Q: What does SOGGA give for Ga substituting for Zn (6-fold site) in rhombohedral Cu2O4Zn in R3m, #160 (1/4 substitution)?
A: The density of states within about 0.4 eV of the Fermi level is 0.769 states/eV per atom.